{"compound": "YPdP", "space_group": "F-43m", "method": "M06", "computed minimum direct band gap [eV]": 2.125}